With PBEsol+DMFT, we obtain for paramontroseite vanadium(IV) oxide (-2.4% equibiaxial strain in (010)) a maximum PM-phase persistent d-shell moment of 0.692 μB, a largest instantaneous d-shell magnetic moment of 1.585 μB and a m*/m_band of 2.080.
With PBEsol+DMFT, we obtain for CuKCs2F6 (Fm-3m, #225) (-0.8% equibiaxial strain in (111)) a maximum PM-phase persistent d-shell moment of 1.794 μB and a largest instantaneous d-shell magnetic moment of 1.842 μB.
With PBEsol+DMFT, we obtain for Ta3W2Mo (P3m1) a maximum PM-phase persistent d-shell moment of 0.045 μB, a largest instantaneous d-shell magnetic moment of 1.728 μB and a m*/m_band of 1.015.
With PBEsol+DMFT, we obtain for GaNi2Pd (P4/mmm, #123) (-0.8% equibiaxial strain in (110)) a maximum PM-phase persistent d-shell moment of 0.255 μB, a largest instantaneous d-shell magnetic moment of 1.017 μB and a m*/m_band of 1.947.
With PBEsol+DMFT, we obtain for Ti2Fe3Si (P-3m1, #164) a maximum PM-phase persistent d-shell moment of 0.047 μB and a largest instantaneous d-shell magnetic moment of 1.628 μB.
With PBEsol+DMFT, we obtain for Pd2TaHf3 (P4mm, #99) a maximum PM-phase persistent d-shell moment of 0.021 μB, a largest instantaneous d-shell magnetic moment of 0.818 μB and a m*/m_band of 1.007.
Calculations on AlB2-type chromium diboride (P6/mmm, #191) (strained +2.25% in shear between [1-100] and [11-20]) with PBEsol+DMFT yield a maximum PM-phase persistent d-shell moment of 1.045 μB, a largest instantaneous d-shell magnetic moment of 2.144 μB and a m*/m_band of 2.559.
With PBEsol+DMFT, we obtain for NaCaCoH6 (F-43m) a maximum PM-phase persistent d-shell moment of 0.036 μB and a largest instantaneous d-shell magnetic moment of 1.181 μB.
With PBEsol+DMFT, we obtain for L12 FeNi3 (Pm-3m, #221) a maximum PM-phase persistent d-shell moment of 2.565 μB and a largest instantaneous d-shell magnetic moment of 2.774 μB.
Calculations on Ru2Sc3Mg (P4/mmm, #123) with PBEsol+DMFT yield a maximum PM-phase persistent d-shell moment of 0.049 μB, a largest instantaneous d-shell magnetic moment of 1.430 μB and a m*/m_band of 1.028.
Calculations on Ir2Ti2Ca (I4/mmm, #139) (at a pressure of 2.5 GPa) with PBEsol+DMFT yield a maximum PM-phase persistent d-shell moment of 0.131 μB, a largest instantaneous d-shell magnetic moment of 1.590 μB and a m*/m_band of 1.116.
With PBEsol+DMFT, we obtain for TiHf2Se3Te3 (P3m1, #156) a maximum PM-phase persistent d-shell moment of 0.102 μB, a largest instantaneous d-shell magnetic moment of 1.525 μB and a m*/m_band of 1.094.
With PBEsol+DMFT, we obtain for Ti6CN5 (P-6m2) a maximum PM-phase persistent d-shell moment of 0.225 μB, a largest instantaneous d-shell magnetic moment of 1.474 μB and a m*/m_band of 1.267.
With PBEsol+DMFT, we obtain for RhLiRb2Br6 (P-3m1, #164) a maximum PM-phase persistent d-shell moment of 0.000 μB and a largest instantaneous d-shell magnetic moment of 1.119 μB.
With PBEsol+DMFT, we obtain for CoRhYP2 (I-4m2, #119) (remark: not the ground state) a maximum PM-phase persistent d-shell moment of 0.520 μB, a largest instantaneous d-shell magnetic moment of 1.440 μB and a m*/m_band of 1.687.
Calculations on WTi (P4/nmm, #129) with PBEsol+DMFT yield a maximum PM-phase persistent d-shell moment of 0.248 μB, a largest instantaneous d-shell magnetic moment of 1.636 μB and a m*/m_band of 1.166.